Computed values

Compound & Space group & Case & Functional & Au quadrupole splitting [mm/s] & Principal component of the electric field gradient at the gold site [×10²¹ V/m²] & η of the EFG at Au \\
\hline
CaAu2Zn9 & I41/amd & 197Au Mössbauer spectrum & r2SCAN & 1.43 & 13.4 & 0.17 \\